With transition-state theory on optB88-vdW//r2SCAN+rVV10, we obtain for the reaction O-H* + MoO2Cl2 → O-MoOCl2(OH)* at a full inhibitor layer of trimethoxy(propyl)silane (bound by Si(nPr)(OMe)3 + H* → SiC5H13O2* + CH4O; 1.6 per nm²) on a-Ta$_2$O$_5$ with an OH site density of 4.7 sites/nm² (A = 1.27 nm², P = 10 Pa) (remark: not checked against measurements; one patch of a glass that a learned potential made; the product can fall back, so it assumes a further step that takes 1 s; the slab has a lower form; with estimated vibrations) a log10 of the net rate per site in s⁻¹, ignoring competing reactions (250 °C) of -5.0, a log10 of the net rate per site in s⁻¹, ignoring competing reactions (400 °C) of -6.9 and a log10 of the net rate per site in s⁻¹, ignoring competing reactions (550 °C) of -8.2.
With PBEsol + Kubo-Greenwood, we obtain for amorphous W72Si18N10 (melt-quenched, atoms at rest) (remark: the same calculation in r2SCAN missed its lab check on glasses; a learned potential made the glass) a residual resistivity of 156 μΩ cm.
Calculations on the band of the bend of OH bonded to Si (mixed with the bend of CH bonded to two C and Ru; 2 modes per cell) at the reacting site after the step O-H* + Ru(EtCp)(dmpd) → O-Ru(EtCp)* + Hdmpd (dmpd = 2,4-dimethylpentadienyl) on α-cristobalite SiO2(101) with 4.9 single silanols per nm² (1.6 nm² cell) with r2SCAN+rVV10 (remark: such values missed their lab check in r2SCAN+rVV10; the product may have lower forms) yield a harmonic wavenumber (intensity-weighted mean) of 1059 cm-1.
With r2SCAN, we obtain for interstitial H next to interstitial H in α-Al2O3 (space group R-3c) (charge +2, C1 symmetry, local vibrational mode: the highest of 6, mainly a stretch of O-H) (remark: rough, as the stretch pulls hard on its neighbours) an isotope shift of the harmonic wavenumber (D in place of H at both of the defect's H) of -884.4 cm-1, a harmonic H/D wavenumber ratio (D in place of H at both of the defect's H) of 1.373 and an isotope shift of the harmonic wavenumber (¹⁸O in place of ¹⁶O at an O 0.99 Å from the defect's H) of -10.4 cm-1.
With r2SCAN, we obtain for Mo on the Sc sublattice at the Σ5 (310)[001] symmetric tilt GB of Cu3Au-type Al$_3$Sc (Sc-site substitution, d = 2.2 Å from the GB plane, GB area per solute 1.06 nm²) (remark: not checked against measurements) a segregation energy from a substitutional site in bulk Al3Sc (negative if bound) of -0.32 eV.
With PBEsol (partly with r2SCAN force constants) + T-matrix and Boltzmann transport, we obtain for the point defect Er$_{\mathrm{Si}}$ in diamond cubic Si (space group #227) (charge state -1, off-center Er, free-carrier scattering neglected) (remark: the same calculation in r2SCAN missed its lab check on dopants that give free carriers; rough, as it's largely extrapolated to long waves; from a small supercell, whose images affect the defect strongly; rough, as it relaxed to another structure than r2SCAN's; that move may be an artifact of one k-point; rough, as its distortion may be an artifact of one k-point) a lattice thermal conductivity at 300 K (1e21 defects/cm³) of 8.83 W/(m K).
With CCSD(T) with measured sublimation enthalpies, we obtain for the reaction MoOCl4(g) + 2 H2(g) → Mo(s) + 1/2 O2(g) + 4 HCl(g) a reaction enthalpy at 298 K of 1.65 eV.
With r2SCAN+rVV10, we obtain for a shorted MFM capacitor with a Pca21 ZrO$_2$(001) ferroelectric layer and SrVO$_3$(001) electrodes (VO$_2$ termination) (8 cation planes thick, cubic perovskite SrVO3 strained to fit the film, abrupt single-domain model, polarization counted from cubic fluorite, planes counted from the interface that the polarization points away from) (remark: not checked against measurements; the electrode is strained by up to 6.3%; an electrode reconstructed) a density of states at the Fermi level in cation plane 7 of 0.0054 per eV per cation and a density of states at the Fermi level in cation plane 8 of 0.057 per eV per cation.
Calculations on the second transition state in the aqueous cleavage of the Sb-O bond of Sb(OH)2-OSb(OH)2 (a cluster model of the native oxide of a III-V compound of Sb) by HF with H3O⁺ (3 further explicit waters, etchant at 1 mol/L, its parts already together, associative path; at this point: H transfer) with ωB97M-V/SMD//B3LYP-D4 yield a Sb-O Wiberg bond order (bond to the leaving group) of 0.57, an intrinsic atomic orbital charge on the central Sb of 1.69 e and an intrinsic atomic orbital charge on the leaving O of -0.86 e.
With PBE0-D3(BJ), we obtain for the gas-phase reaction CH2NH → CH2N + H a reaction enthalpy at 298 K of 353.9 kJ/mol and a reaction entropy at 298 K and 1 bar of 112 J/(mol K).
Calculations on an O atom (in OH; bonded to H, and to Al of the surface) of reacted H2O (split into OH (on Al) and H (on N)) on clean AlN(10$\bar{1}$0) (surface concentration Γ = 1.08 nm⁻²) with HSE06 ΔSCF on r2SCAN+rVV10 geometries (remark: its lab check passed, but had no case like this; other products may be lower) yield a core-level O 1s binding energy (from the vacuum level of the adsorbate-free surface, calibrated to one measured line) of 535.54 eV.
Calculations on the surface reaction C$_2$H$_2$(ads) + O(ads) → CHC(ads) + OH(ads) on Ru(10$\bar{1}$1) with rev-vdW-DF2 (remark: not checked against measurements) yield a reaction energy (each species adsorbed separately) of 0.33 eV.
With r2SCAN, we obtain for Rh (space group #225) ((111) biaxial tension, equal in-plane strains, zero out-of-plane normal stress) (remark: run without spin, though a magnetic state lies lower at the highest stress; past the first instability in r2SCAN) a mean in-plane true stress (at 10% biaxial strain) of 31.8 GPa, a mean in-plane true stress (at 12% biaxial strain) of 33.2 GPa, a mean in-plane true stress (at 14% biaxial strain) of 33.5 GPa and a mean in-plane true stress (at 16% biaxial strain) of 32.6 GPa.
Calculations on the gas-phase dissociative ionization e⁻ + Rh(NMe2)3 → Rh(NMe2)2⁺ + NMe2 + 2 e⁻ with B2GP-PLYP-D3(BJ)//ωB97X-D3(BJ) (remark: not checked against measurements; the double hybrid and the other functionals disagree; a ground state's spin is unsure) yield a thermochemical threshold energy at 0 K of 9.88 eV.
With LDA, we obtain for HfO$_2$, tetragonal, S.G. P42/nmc, cation sites 6.25% La and 6.25% Ta (zero stress, one Hf$_{28}$La$_2$Ta$_2$O$_{64}$ special quasirandom structure (SQS)) (remark: not checked against measurements; the tetragonal cell is distorted, and is tetragonal only on average) a shortest edge of the pseudocubic cell of 5.058 Å, a middle edge of the pseudocubic cell of 5.065 Å and a longest edge of the pseudocubic cell of 5.124 Å.
Calculations on the etch step *CuCl + *Cl → CuCl2(g) (the Cu is an adatom, and takes Cl from the terrace) on Cu(111) with a terrace Cl coverage of 4.6 nm⁻² (lateral cell area of 0.88 nm²) with RPBE//r2SCAN+rVV10 (remark: not checked against measurements) yield an activation barrier of 0.13 eV and a reverse barrier (from the adsorbed products) of 0.62 eV.